First-principles data

1. bcc Li(110), 4.9 Å thick film: r²SCAN density of states within about 0.2 eV of the Fermi level 0.471 states/eV per atom
2. SiC (P63/mmc, #194): GGA-PBEsol density of states within about 0.2 eV of the Fermi level 0.120 states/eV per atom
3. AuCuSn8 (C222), (010) surface, 5.8 Å film: r²SCAN density of states within about 0.2 eV of the Fermi level 0.410 states/eV per atom
4. ZrTiGe2Si2(110) (F222, #22), 4.3 Å thick film: LDA density of states within about 0.2 eV of the Fermi level 0.544 states/eV per atom
5. ZrN (P63/mmc, #194): LDA density of states within about 0.2 eV of the Fermi level 0.273 states/eV per atom
6. HfPd2, (110) film, thickness ≈ 10 Å, Zn substituted for the outermost Pd: GGA-PBE density of states within about 0.2 eV of the Fermi level 0.359 states/eV per atom
7. RuCo6 (C2/m): GGA-PBEsol density of states within about 0.2 eV of the Fermi level 1.460 states/eV per atom, spin polarisation near the Fermi level -25.87 %, largest spin moment on one atom 1.554 μB
8. alpha-ZrSi(100), 6.9 Å thick film: r²SCAN density of states within about 0.2 eV of the Fermi level 0.469 states/eV per atom